DFT results

formula	symmetry	system	functional	remark	result
Cr7Sn	I4/mmm	-	SevenNet-0 (machine-learned potential)	doubtful: it relaxed to a cell whose proportions differ from the given one's by over 8%	frequency of the lowest Γ-point optical mode (negative values denote imaginary frequencies) 92.53 cm^-1
MgSc2Fe	P4/mmm	-	DFT-r2SCAN	-	frequency of the lowest Γ-point optical mode (negative values denote imaginary frequencies) 139.8 cm^-1
Zn2Cd3SSe4	Imm2	-	PET-MAD-S 1.6+D3(BJ) (machine-learned potential)	-	frequency of the lowest Γ-point optical mode (negative values denote imaginary frequencies) 36.60 cm^-1
C7H10N2O2	P-1	-	rVV10	-	frequency of the lowest Γ-point optical mode (negative values denote imaginary frequencies) 54.31 cm^-1
AgPd2Zn	P4/mmm	started as P4/mmm	DFT (LDA)	-	frequency of the lowest Γ-point optical mode (negative values denote imaginary frequencies) 118.8 cm^-1
HfOS	P213	+1.5% uniaxial strain along [001]	DFT-r2SCAN	-	frequency of the lowest Γ-point optical mode (negative values denote imaginary frequencies) 105.3 cm^-1; ⟨ε∞⟩ 6.520; zero-frequency electronic refractive index (directional average) 2.553
ZrPdCuIn	F-43m	-	PET-OMat-S (machine-learned potential)	-	frequency of the lowest Γ-point optical mode (negative values denote imaginary frequencies) 102.6 cm^-1
In5AlP4Sb2	Pm	-	PET-OMAD-S (machine-learned potential)	-	frequency of the lowest Γ-point optical mode (negative values denote imaginary frequencies) 30.66 cm^-1